Calculations on gaseous Zr(SiMe3)(OMe)3⁻ (doublet, anion of: trimethoxo(trimethylsilyl)zirconium) with ωB97X-D3(BJ) (remark: the ion is at best metastable) yield a lowest single-ligand methoxide spin population (Hirshfeld analysis) of 0.03 and a highest Hirshfeld spin population among the individual methoxo ligands of 0.05.